Eliashberg theory (on r²SCAN's linear response, with PBEsol's spin-orbit correction) gives CaYIr3Pt [R3m, no. 160] (spin-orbit: if heavy) a r2SCAN superconducting transition temperature from isotropic Eliashberg theory including any spin-orbit correction of 1.1 K, a Tc (anisotropic Eliashberg, r2SCAN, any SOC correction included) of 1.4 K, an electron-phonon mass enhancement parameter λ of 0.52, an ω_log of 11.9 meV, a Sommerfeld coefficient γ (r2SCAN, SOC-corrected where applicable) of 14.08 mJ/(mol K²) and an intrinsic London penetration depth from r²SCAN, with any correction for spin-orbit coupling of 94 nm.
HSE06 gives ScGaS3 [Cc, no. 9] a calculated minimum vertical gap between the valence and conduction bands of 3.22 eV.
r²SCAN+rVV10 predicts that the (01-1) face of Au2Sb2TeSe [P-1, no. 2] has a γ_surf of 0.5 J/m2.
HSE06+D3 gives BiSbSe3 [Pnma, no. 62] a ΔEf of -0.4 eV per atom.
HSE06 predicts that GaAl3As4 [P3m1] has a calculated minimum vertical gap between the valence and conduction bands of 1.93 eV. Experimentally, Ga0.25Al0.75As (alloy, F-43m) has a smallest direct gap of 2.42 eV (300 K, Schottky barrier photoresponse).
r2SCAN gives CsB2AsO6 [Pna21] a volume of 14 Å3/atom.
r2SCAN gives perovskite Ti3AlN a volume of 14 Å3/atom.
r2SCAN predicts that the (111) face of Gd2Sn2O7 [Fd-3m, no. 227] has a γ_surf of 1.4 J/m2.
r²SCAN+rVV10 gives GaIrSe3 [C2/m, no. 12] a ΔEf of -0.5 eV per atom.
r²SCAN+rVV10 predicts that GeAs2 [Pnma] has a shear modulus of 16 GPa and a Young's modulus E of 40 GPa.
HSE06+D3 predicts that GeTe2Se2S6O18F6 [P-1, no. 2] has a net magnetic moment μ of 0.0 μB/atom.
r²SCAN+rVV10 predicts that chalcopyrite MnGeAs2 has a maximum on-site magnetic moment of 4.06 μB, a magnetic polarization J of 0.00 T and a ferromagnetic stabilization energy relative to the lowest competing magnetic order of -137 meV per magnetic atom.
r2SCAN gives Hf2TiNbN4 [P4/mmm, no. 123] a calculated electronic band gap of 0.0 eV.
the Boltzmann equation for a metal (on r²SCAN's electron-phonon coupling, with PBEsol's spin-orbit correction) gives Na2ScIn3Te6 [R-3m, no. 166] a r2SCAN electron mean free path at 300 K, including any spin-orbit correction of 11.1 nm, a resistivity due to phonon scattering at 300 K, calculated with the r2SCAN functional and any correction for spin-orbit interaction of 62.83 micro-ohm cm, a r2SCAN resistivity of a square wire of width 8 nm at 300 K, including any spin-orbit correction of 66.9 micro-ohm cm, a Drude relaxation time at 300 K (r2SCAN, with any spin-orbit correction) of 11.4 fs, a maximum-to-minimum directional resistivity ratio of 61.17 and a phonon contribution to the resistivity at T = 300 K along the best-conducting axis of 42.23 micro-ohm cm.
isotropic Eliashberg theory in r²SCAN gives HoRuB2 [Pnma, no. 62] an isotropic Eliashberg Tc (r2SCAN) of 21.7 K.
r²SCANh predicts that NaAu3Ga4S8 [C2, no. 5] (remark: without LO-TO splitting) has a highest phonon wavenumber at q = 0 (without LO–TO splitting) of 409 cm-1.
r²SCANh predicts that Na5Bi2Ti4Nb3O7F28 [P1, no. 1] has a ΔEf of -3.3 eV per atom.
r²SCANh gives YTiTaO6 [P312, no. 149] a net magnetic moment μ of 0.0 μB/atom.
the Boltzmann equation for a metal (on r²SCAN's electron-phonon coupling, with PBEsol's spin-orbit correction) predicts that Ac2Cd3Al5 [P-4m2, no. 115] (spin-orbit: if heavy) has a resistivity due to phonon scattering at 300 K, calculated with the r2SCAN functional and any correction for spin-orbit interaction of 22.87 micro-ohm cm, a phonon-limited resistivity at 300 K along the most conductive direction (r2SCAN, with any spin-orbit correction) of 18.84 micro-ohm cm, a ratio of worst-direction to best-direction resistivity in r2SCAN, after any SOC correction of 2.12, a r2SCAN electron mean free path at 300 K, including any spin-orbit correction of 13.4 nm, an electron momentum relaxation time at 300 K (Drude model) of 16.5 fs and a r2SCAN resistivity of a square wire of width 8 nm at 300 K, including any spin-orbit correction of 49.1 micro-ohm cm.
r2SCAN gives LiAlSiTe4 [Pm, no. 6] a net magnetic moment μ of 0.0 μB/atom.
HSE06 predicts that KAgTa2N4 [P-3m1, no. 164] has a net magnetic moment μ of 0.0 μB/atom.
r2SCAN predicts that Pt2Ga2O7 [C2/m, no. 12] has a shear modulus of 39 GPa and a Young's modulus E of 101 GPa.
Meep, on r²SCAN predicts that Bi3Rh3O11 [Pn-3, no. 201] (gap: HSE06) has a two-pitch best-focus delta of the mask of 5.6 nm and a dense-line contrast of the mask of 97.3 %.
r²SCAN's bands fitted to HSE06's (with spin-orbit coupling) predicts that Ag2MgGeTe4 [Pc, no. 7] has an Eg used (HSE06+SOC) of 1.06 eV.
r2SCAN gives Sc2HfTaOs4 [P4/mmm] an incompressibility of 229 GPa.
r2SCAN predicts that Li3Mo2N4 [P-6m2] (remark: the magnetic order is undecided) has a maximum on-site magnetic moment of 0.14 μB, a magnetic polarization J of 0.02 T, an absolute spin polarisation at the Fermi level of 23 % and a ferromagnetic stabilization energy relative to the lowest competing magnetic order of 0.0 meV per magnetic atom.
perturbation theory (r²SCAN) predicts that Sc3Hf2Pt2Au3Sn5 [Imm2, no. 44] (temperature: 300, bands: hse06, carriers: holes, doping: 19) has a high-frequency dielectric constant ε∞ used in the AMSET calculation of 16.7.
r2SCAN predicts that the (100) surface of CdAlGe3Si3AsS [Cm] has a γ_surf of 0.6 J/m2.
HSE06 gives MgGaAlSiN4 [Pc, no. 7] a calculated minimum vertical gap between the valence and conduction bands of 5.17 eV and a calculated band gap with SOC of 5.12 eV.
phonons alone in r²SCAN, at 300 K gives Hf4C3N [Pm-3m] an electron MFP at 300 K of 12.5 nm.
HSE06 gives Be6SnTe8 [P-42m] a calculated minimum vertical gap between the valence and conduction bands of 0.95 eV.
HSE06 predicts that Cd3Si6As8 [P4332, no. 212] has a calculated electronic band gap of 1.9 eV.